First-principles data

Formula & Space group & System & Theory & Remark & Isotropic ¹⁷⁷Hf hyperfine coupling a [MHz] & Axial ¹⁷⁷Hf hyperfine coupling b (A∥ = a + 2b) [MHz] \\
\hline
polar orthorhombic HfO2 & Pca21 & substitutional Al on the Hf site paired with substitutional Al on the Hf site, charge -1, spin 1/2, about C1 symmetry, nucleus: Hf with 7 O at 2.05 to 2.31 Å, 3.56 Å from the atom with the most spin & DD-PBE0 on HSE06 geometries & this charge is never the stable one; the electron may be partly the host's own; the isotropic part lacks core polarization & -7.54 & 0.45 \\